Formula & Symmetry & Case & measured & Theory & Remark & Surface energy [J/m²] \\
\hline
Ru3Cu & P-6m2 & (11-20) surface, 8.1 Å film & - & PET-OMAD-S (machine-learned potential) & - & 3.07 \\
W2MoSi6 & C222 & (001) surface, 13.2 Å film & - & GGA-PBE & doubtful: it includes the strain energy of another functional's geometry & 2.00 \\
hafnia(100) & P4$_2$/nmc & slab thickness = 5.4 Å & - & GGA-PBE & - & 1.72 \\
alpha-cristobalite silicon dioxide(100) & P4$_1$2$_1$2 & slab thickness = 10.0 Å & SiO2 (amorphous): mean surface energy 0.259 J/m² (296 K, surface enthalpy, dried precipitated silica gel, heat of solution calorimetry) & GGA-PBEsol & - & 2.03 \\
Sn$_2$Mg$_2$As$_3$(11-20) & R3m & slab thickness = 4.0 Å & - & r²SCAN & doubtful: it includes the strain energy of another functional's geometry & 0.43 \\
Co$_2$LaAs$_2$(101) & I4/mmm & slab thickness = 3.8 Å & - & PET-OMat-S (machine-learned potential) & - & 0.95 \\
MnNa$_2$Cl$_4$(010) & Pbam & slab thickness = 12.0 Å & - & GGA-PBE & - & 0.20 \\
AlIn$_2$ScN$_4$(010) & Cm & slab thickness = 8.5 Å & - & r2SCAN+SOC & doubtful: it includes the strain energy of another functional's geometry & 1.60 \\